Calculated properties

[HSE] SrAg2Al2(100) in I4/mmm, 8.7 Å slab: computed VBM–CBM gap = 0.0 eV
[GGA-PBEsol] CsClF(110) in I4/mmm, 6.0 Å slab: surface energy = 0.1 J/m^2
[optB88-vdW] Y3GaN in Pm-3m, neutral Y-site vacancy, 40-atom simulation cell, with respect to the elemental phases (remark: doubtful: it includes the strain energy of another functional's geometry): formation energy = 1.8 eV
[PET-MAD-S 1.6 (machine-learned potential)] TiVMoPt in F-43m: bulk modulus B0 = 202 GPa
[SOGGA] CdZnSSe in R3m, neutral Zn-site vacancy (site 2 of 4), calculated in a cell of 48 atoms (remark: doubtful: the moment doesn't fit the electron count, so bands are partly filled on this k-mesh): net spin magnetisation per cell = 0.761 μ_B, largest on-site spin moment = 0.178 μ_B
[HSE] Ni2AuSn4(10-11) in R-3m, 7.2 Å slab: E_vac − EF = 4.4 eV
[rVV10] PbO in P4/nmm, Re substituting for Pb, 1 in 16: substitution energy = 2.4 eV
[HSE] InSn2(001) in I4/mmm, 22.1 Å slab: computed VBM–CBM gap = 0.0 eV
[PET-OMat-S+D3(BJ) (machine-learned potential)] CaSn2S5 in Pmmn, sheet, 1 layer: formation enthalpy = -0.8 eV atom⁻¹
[r²SCAN] Sc4In2AlN7 in C2/m, neutral N-site vacancy (next to 2 Al, 2 In and 2 Sc), 42-atom simulation cell, with respect to the elemental phases: formation energy = 2.8 eV
[GAM] Cu3Sn in I4/mmm, Au substituting for Cu (site 2 of 2), 1 in 24: density of states N(E) averaged over approximately EF ± 0.4 eV = 0.265 states/eV per atom
[PET-OMat-S (machine-learned potential)] tetragonal YC2 in I4/mmm, Lu incorporated on the Y sublattice, 1 out of 8: substitution energy = 0.1 eV